PBEsol gives HfZrAs4 [#31] (+3% biaxial strain in the (100) plane) a density of states within about 0.4 eV of the Fermi level of 0.182 states/eV per atom.

PBEsol predicts that IrCo6 [Cmcm] (remark: doubtful) has a density of states within about 0.4 eV of the Fermi level of 1.324 states/eV per atom.

r2SCAN+rVV10 predicts that W2Mo2Se3Te5 [Pm] has a density of states within about 0.4 eV of the Fermi level of 0.250 states/eV per atom.

PBEsol predicts that Ru2Rh3CoAl6 [Pmmm] has a density of states within about 0.4 eV of the Fermi level of 0.342 states/eV per atom.